First-principles data

formula & space group & system & theory & result \\
\hline
Fe2Co2NiPt & P4mm & 1 + 1 superlattice & DFT-PBE & magnetization M 1.60 μB per atom \\
Cs2Ta2Se3S3 & P3m1 & 1 + 1 superlattice & rSCAN & calculated E$_{gap}$ 0.41 eV \\